DFT results

monoclinic HfO2 in P2_1/c, #14, Ti_Hf, total magnetization (μB): 0 for q = 0, 1 for q = -1 by HSE06 hybrid DFT -> generalized coordinate change ΔQ, charge states 0/-1 1.57 amu^½ Å, largest shift in atomic position between the relaxed 0 and -1 charge states 0.12 Å
α-quartz SiO2 in P3_221, #154, C_i, total magnetization (μB): 0 for q = +2, 1 for q = +1 by HISS (remark: the same atoms are lower as another defect; one charge is never the lowest (negative U)) -> generalized coordinate change ΔQ, charge states +2/+1 9.16 amu^½ Å, largest shift in atomic position between the relaxed +2 and +1 charge states 1.16 Å
InGaZnO4 in P2/m, #10, Vac_In, cation-ordered structure, In site coordinated by 6 O, average distance 2.19 Å, total magnetic moment 2 μB for q = -1 and 1 μB for q = -2 by DD-r2SCAN (remark: one charge is never the lowest (negative U)) -> generalized coordinate change ΔQ, charge states -1/-2 3.06 amu^½ Å, largest shift in atomic position between the relaxed -1 and -2 charge states 0.19 Å
Si, vanadium on a lattice site, total magnetization (μB): 1 for q = 0, 2 for q = -1 by DD-r2SCAN (remark: the spin is unsure) -> generalized coordinate change ΔQ, charge states 0/-1 0.64 amu^½ Å, largest shift in atomic position between the relaxed 0 and -1 charge states 0.03 Å
α-Al2O3, Ga_Al, total magnetization (μB): 1 for q = +1, 0 for q = 0 by DD-r2SCAN -> generalized coordinate change ΔQ, charge states +1/0 2.05 amu^½ Å, largest shift in atomic position between the relaxed +1 and 0 charge states 0.19 Å
β-Si3N4 in P6_3/m, #176, vanadium substitutional on Si, total magnetization (μB): 2 for q = -1, 3 for q = -2 by DD-r2SCAN -> generalized coordinate change ΔQ, charge states -1/-2 1.17 amu^½ Å, largest shift in atomic position between the relaxed -1 and -2 charge states 0.12 Å
β-SiC, Ni_Si, total magnetization (μB): 2 for q = 0, 3 for q = -1 by DD-r2SCAN -> generalized coordinate change ΔQ, charge states 0/-1 0.64 amu^½ Å, largest shift in atomic position between the relaxed 0 and -1 charge states 0.04 Å
GaN, W_i, total magnetic moment 0 μB for q = +4 and 1 μB for q = +3, metastable configuration at q = +4 by HISS -> generalized coordinate change ΔQ, charge states +4/+3 3.05 amu^½ Å, largest shift in atomic position between the relaxed +4 and +3 charge states 0.28 Å
beta-Ga2O3 in C2/m, #12, N_i, total magnetic moment 2 μB for q = +1 and 1 μB for q = 0, metastable configuration at q = +1 by HSE06 hybrid DFT -> generalized coordinate change ΔQ, charge states +1/0 2.59 amu^½ Å, largest shift in atomic position between the relaxed +1 and 0 charge states 0.21 Å
monoclinic ZrO2, Os_Zr, total magnetization (μB): 3 for q = +1, 2 for q = 0 by HISS -> generalized coordinate change ΔQ, charge states +1/0 1.41 amu^½ Å, largest shift in atomic position between the relaxed +1 and 0 charge states 0.13 Å